First-principles data

* Fm-3m ZrN(100) on P213 CoSi(100): r²SCAN+rVV10 interfacial work of separation 3.13 J/m2, shortest interatomic distance across the interface 2.14 Å, ΔΦ (ZrN relative to CoSi) -2.45 eV
* orthorhombic indium monosulfide (100) covered by fcc palladium(110): r²SCAN+rVV10 (remark: this method failed a lab check: work of separation) interfacial work of separation 2.42 J/m2
* orthorhombic lead chloride (101) covered by trigonal zirconium ditelluride (0001): r²SCAN+rVV10 (remark: this method failed a lab check: work of separation) interfacial work of separation 0.23 J/m2
* cubic cesium tellurium bromide (111) covered by tetragonal barium trisulfide (101): r²SCAN+rVV10 interfacial work of separation 0.28 J/m2, shortest interatomic distance across the interface 3.39 Å, interfacial dipole 0.42 eV
* Fm-3m PbS(110) on Cmcm InVO4(001): r²SCAN+rVV10 interfacial work of separation 1.03 J/m2, shortest interatomic distance across the interface 2.32 Å, interfacial dipole -0.04 eV
* Fm-3m MgO(100) on F-43m CdTe(100): r²SCAN+rVV10 interfacial work of separation 0.42 J/m2, shortest interatomic distance across the interface 2.40 Å, interfacial dipole -1.16 eV
* Ag(111) on TiO2-ended BaTiO3(001) (cubic perovskite structure): r²SCAN+rVV10 (remark: this method failed a lab check: a work of adhesion's change between two substrates) interfacial work of separation 0.90 J/m2, interfacial work of adhesion (bounded above by 2γ of the metal) 0.90 J/m2, equilibrium contact angle 106 degrees
* WC-type molybdenum phosphide (10-10) covered by monoclinic tantalum triselenide (001): r²SCAN+rVV10 interfacial work of separation 0.47 J/m2, shortest interatomic distance across the interface 2.36 Å, ΔΦ (TaSe3 relative to MoP) 0.17 eV
* tetragonal InGaSb2(100) [zincblende (110)] covered by AlB2-type yttrium disilicide (10-11): r²SCAN+rVV10 (remark: this method failed a lab check: work of separation) interfacial work of separation 0.84 J/m2
* P-3m1 Sb2Te(0001) on Fdd2 Sr3P4(010): r²SCAN+rVV10 (remark: this method failed a lab check: work of separation) interfacial work of separation 0.55 J/m2
* orthorhombic dicalcium silicide (001) covered by cubic BaMoO3(100): r²SCAN+rVV10 (remark: this method failed a lab check: work of separation) interfacial work of separation 2.23 J/m2
* tetragonal HgCdTe2(001) [zincblende (100)] covered by tetragonal titanium trialuminide (101): r²SCAN+rVV10 (remark: this method failed a lab check: work of separation) interfacial work of separation 1.44 J/m2
* rock-salt nickel oxide (100) covered by tetragonal PZT 50/50 (110) [perovskite (100)]: r²SCAN+rVV10 interfacial work of separation 2.42 J/m2, shortest interatomic distance across the interface 2.07 Å, interfacial dipole -0.55 eV
* tetragonal NaMgAs(001) covered by rock-salt lithium hydride (100): r²SCAN+rVV10 interfacial work of separation 0.33 J/m2, shortest interatomic distance across the interface 2.49 Å, interfacial dipole 0.39 eV
* Cmcm Ta3N5(001) on R-3m NaTmS2(0001): r²SCAN+rVV10 interfacial work of separation 1.01 J/m2, shortest interatomic distance across the interface 2.27 Å, interfacial dipole 2.37 eV
* tetragonal barium titanate (100) covered by monoclinic bismuth diselenide (100): r²SCAN+rVV10 interfacial work of separation 0.68 J/m2, shortest interatomic distance across the interface 2.30 Å, interfacial dipole 0.40 eV
* chalcopyrite-type CuPN2(110) covered by rhombohedral yttrium oxyfluoride (0001): r²SCAN+rVV10 interfacial work of separation 0.67 J/m2, shortest interatomic distance across the interface 1.67 Å, interfacial dipole -1.00 eV
* zinc(0001)/hafnium carbide (001) (rock salt type): r²SCAN+rVV10 interfacial work of separation 1.70 J/m2, interfacial work of adhesion (bounded above by 2γ of the metal) 1.15 J/m2, equilibrium contact angle 0 degrees, metal–substrate distance 2.52 Å
* gold(111)/tantalum(V) nitride (110) (pseudobrookite type): r²SCAN+rVV10 (remark: this method failed its lab check) interfacial work of separation 1.05 J/m2, interfacial work of adhesion (bounded above by 2γ of the metal) 1.05 J/m2, equilibrium contact angle 98 degrees
* orthorhombic magnesium silicon nitride (010) covered by orthorhombic nickel germanide (001): r²SCAN+rVV10 (remark: this method failed a lab check: work of separation) interfacial work of separation 1.77 J/m2
* tetragonal lead titanate (100) covered by tetragonal InGaSb2(001) [zincblende (100)]: r²SCAN+rVV10 interfacial work of separation 0.70 J/m2, shortest interatomic distance across the interface 1.94 Å, interfacial dipole 0.96 eV
* Fd-3m LiZn(100) on I4/mmm Na2HgO2(001): r²SCAN+rVV10 (remark: this method failed a lab check: work of separation) interfacial work of separation 0.59 J/m2
* L12 ThRh3(100) covered by hexagonal manganese arsenide (10-10): r²SCAN+rVV10 interfacial work of separation 3.24 J/m2, shortest interatomic distance across the interface 2.31 Å, ΔΦ (MnAs relative to ThRh3) 0.05 eV
* P4/nmm Ba2OTe(001) on P63/mmc MoTe2(0001): r²SCAN+rVV10 interfacial work of separation 0.33 J/m2, shortest interatomic distance across the interface 3.73 Å, interfacial dipole -0.43 eV
* tetragonal digallium pentatelluride (121) covered by tetragonal Cu2HgSiTe4(001): r²SCAN+rVV10 interfacial work of separation 0.41 J/m2, shortest interatomic distance across the interface 2.46 Å, interfacial dipole -0.02 eV
* R-3m NaHoS2(10-11) on Ia-3 Dy2O3(110): r²SCAN+rVV10 interfacial work of separation 1.15 J/m2, shortest interatomic distance across the interface 2.18 Å, interfacial dipole 1.49 eV
* cubic ruthenium aluminide (110) covered by MAX-phase Zr2InN(0001): r²SCAN+rVV10 interfacial work of separation 4.88 J/m2, shortest interatomic distance across the interface 2.70 Å, ΔΦ (Zr2InN relative to RuAl) -0.15 eV
* palladium(111)/TiO2-terminated barium titanate (001) (cubic perovskite type): r²SCAN+rVV10 (remark: this method failed a lab check: a work of adhesion's change between two substrates) interfacial work of separation 1.49 J/m2, interfacial work of adhesion (bounded above by 2γ of the metal) 1.49 J/m2, equilibrium contact angle 102 degrees
* rhombohedral arsenic(0001) covered by fluorite-type praseodymium dihydride (111): r²SCAN+rVV10 interfacial work of separation 1.07 J/m2, shortest interatomic distance across the interface 2.77 Å, ΔΦ (PrH2 relative to As) -1.56 eV
* hexagonal niobium nitride (10-10) covered by tetragonal tantalum tetratelluride (100): r²SCAN+rVV10 interfacial work of separation 0.40 J/m2, shortest interatomic distance across the interface 3.29 Å, ΔΦ (TaTe4 relative to NbN) -0.72 eV
* tetragonal Ta2Se(001) covered by tetragonal titanium trialuminide (001): r²SCAN+rVV10 interfacial work of separation 1.21 J/m2, shortest interatomic distance across the interface 2.47 Å, ΔΦ (TiAl3 relative to Ta2Se) 0.65 eV
* α-Pt2Si(101) covered by fcc nickel(110): r²SCAN+rVV10 interfacial work of separation 3.80 J/m2, shortest interatomic distance across the interface 2.34 Å, ΔΦ (Ni relative to Pt2Si) -0.74 eV